Task: estimate the rev-vdW-DF2 result for an ordered monolayer of the alcohol C8H18O (R-OH → RO* + ½ H2, R = octyl) on bare (111)-oriented platinum surface (4.28 molecules per nm², 2 per cell) (remark: this kind of calculation missed its lab check; such tilts were far too large).
Answer: mean tilt of the tails from the surface normal 40.5 degrees

Q: What does HSE give for Ni migration by the interstitial mechanism in zinc-blende GaP [F-43m] (path: the lowest for long-range travel, charge 0) (remark: not checked against measurements)?
A: The lowest principal value of the saddle's elastic dipole less the ground state's orientation average (positive if it expands the crystal) is -2.5 eV, the middle principal value of the saddle's elastic dipole less the ground state's orientation average (positive if it expands the crystal) is -0.1 eV and the highest principal value of the saddle's elastic dipole less the ground state's orientation average (positive if it expands the crystal) is 0.7 eV.

Task: estimate the rev-vdW-DF2 result for outward diffusion of P at the stepped Ru(10-15) surface (1.0 P atoms/nm², from its most stable site 2.15 to 4.3 Å deep to that on the surface) (remark: not checked against measurements; metastable, as a structure with a displaced host atom lies over 1 eV lower; a lower route may have been missed; not the effective barrier, as the route passes a lower minimum that would trap the atom).
Answer: energy of the saddle point relative to the starting site (without zero-point energy) 0.02 eV

Task: estimate the RPBE//rev-vdW-DF2 result for the dissociation of adsorbed CH₃CH(CH₃)OH to adsorbed CH₃CH(CH₂)OH and H on Mo(110) with 2.3 preadsorbed acetylacetonate ligands per nm² (1.75 nm² cell, acac: acetylacetonate) (remark: the layer has a lower arrangement that the search missed; the reactant is unbound in this method, so this means little).
Answer: activation barrier from the adsorbed reactant 0.96 eV

Task: estimate the B3LYP-D4/C-PCM result for the third transition state in the aqueous cleavage of the Si-Si bond of SiF-Si at a corner of a ten-atom cage cut from silicon and capped with H, as on a (111) face (a cluster model of silicon) by HF2⁻ with NH4⁺ (3 further explicit waters, etchant at 1 mol/L, its parts already together, associative path; at this point: 2 H transfers).
Answer: Si-Si distance (bond to the leaving group) 3.841 Å and magnitude of the imaginary frequency 1054 cm-1

Q: What does harmonic transition-state theory on optB88-vdW//rev-vdW-DF2 give for the decomposition of adsorbed SiH₃CH₃ to adsorbed SiH₂CH₃ and adsorbed H on silicon-terminated C54 TiSi₂(111) with 8.8 preadsorbed bromine atoms per square nanometer (1.36 nm² cell) (remark: the same calculation in rev-vdW-DF2 missed its lab check on clean surfaces' barriers; the surface itself rearranges; an adsorbed state may be short-lived; the layer has a lower arrangement that the search missed; the search may have missed a lower arrangement of the layer; may include a further rebuilding of the surface; the layer is metastable)?
A: The log10 of the forward rate constant in s⁻¹ (200 °C) is 0.0, the log10 of the forward rate constant in s⁻¹ (300 °C) is 1.8 and the log10 of the forward rate constant in s⁻¹ (400 °C) is 3.2.

Q: What does PBEsol ΔSCF on r2SCAN+rVV10 geometries give for a surface Ge atom (bonded to H and 3 Ge; 0.5 Å below the adsorbate-free surface's top heavy atom; one of 2 alike) beside the adsorbed product of the step H2 → H* + H* (H2 dissociates at a bond to H) on bare Ge(100) p(2×2) surface with tilted dimers (coverage 0.78 per nm²) (remark: a 3p hole stands in for the 3d one; the product may have lower forms)?
A: The core-level Ge 3d5/2 binding energy (from the vacuum level of the adsorbate-free surface, calibrated to one measured line) is 33.83 eV and the core-level Ge 3d5/2 binding-energy shift (relative to the substrate's own line) is 0.01 eV.

Q: What does RPBE-D3(0) on r2SCAN+rVV10 geometries give for a single S atom on free-standing nanoporous graphene (one hexagon of six C atoms removed, 6 pore-edge atoms substituted by O) (remark: r2SCAN+rVV10 missed the one such barrier measured; partly strain, at r2SCAN+rVV10's lattice constant)?
A: The energy relative to an adatom on the pristine sheet (at the transition state for passing through) is 0.85 eV.